| Crystal | System | Functional | Remark | Result |
|---|---|---|---|---|
| bare Ru(0001) | band of the C-H stretch of CH3 bonded to N (the 5th highest in wavenumber of 7 such; 2 modes per cell) at the reacting site after the step Ta(NMe2)5 → Ta(NMe2)4* + NMe2*, 1.0 nm² cell | r2SCAN+rVV10 | not checked against measurements; the product may have lower forms | out-of-plane IR intensity per cell 0.4 km/mol |
| dissociation of adsorbed C2H5 into adsorbed C2H4 and H on Rh(100) | - | optB88-vdW//rev-vdW-DF2 | not checked against measurements | ΔE_rxn (species adsorbed separately) -0.41 eV |
| a Ge dangling bond (backed by three Ge) near the interface of GeO2 on Ge(001) | 0.9 Å into the Ge from interface 1, total charge 0, reaction: among the atoms of Ge• + NH3, a step that breaks Ge-Ge and N-H and forms Ge-H and Ge-N | HISS | one path at one site in one model; a more direct path may be much lower; an end point may not be fully relaxed; may include a change elsewhere in the stack; more than one step, with one saddle converged; not checked against measurements | ΔE‡ (forward) 2.26 eV |
| F-Si(100) surface (2×1, 1 F on each dimer atom) | etch step (*Si)2(*SiF)SnF + F2(g) → (*Si)(*SiF)SnF2 + *SiF (F2 breaking the Sn-Si back bond; Sn in place of the reacting Si atom), simulation cell of 1.18 nm² | RPBE//r2SCAN+rVV10 | not checked against measurements | relative energy of the product (separated reactants = 0) -5.49 eV |
| surface reaction Ta(CH3O)3(NH2)* → Ta(CH3O)2(NH2)* + CH3O* on the N termination of ε-phase TaN(10-11) | - | optB88-vdW//rev-vdW-DF2 | the same calculation in rev-vdW-DF2 missed its lab check | reaction barrier measured from the adsorbed reactant 0.78 eV |
| metathesis reaction GaF3 + SiCl(CH3)3 → GaClF2 + SiF(CH3)3 in the gas phase | - | CCSD(T)//ωB97X-D3(BJ) | not checked against measurements | ΔH_rxn at 298 K -75.4 kJ/mol |
| a Si dangling bond (backed by three N) near the interface of Si3N4 on the polar faces of Al0.25Ga0.75N | 5.1 Å into the amorphous Si3N4 from interface 2, the N face, (000-1), of Al0.25Ga0.75N against Si3N4, total charge 0, reaction: Si-H → bare Si + H on a nearby anion | HSE06 + transition-state theory with a kT/h prefactor | one path at one site in one model; not checked against measurements | decadic logarithm of the forward rate constant in 1/s, corrected for zero-point energy, at 125 °C -12.8; decadic logarithm of the forward rate constant in 1/s, corrected for zero-point energy, at 400 °C -2.1; log10 of the reverse-reaction rate per second with zero-point vibrational energy correction, 125 °C 6.1; log10 of the reverse-reaction rate per second with zero-point vibrational energy correction, 400 °C 9.1 |
| single arsenic vacancy near the interface of fully strained In0.5Ga0.5P on (001)-oriented GaAs | d = 4.9 Å from interface 1 into GaAs, NN: 4 Ga | hybrid DFT (HSE06) | one site in one model; this method missed its lab check | 69Ga isotropic hyperfine interaction at the main spin-bearing atom, charge state +2 484.3 MHz |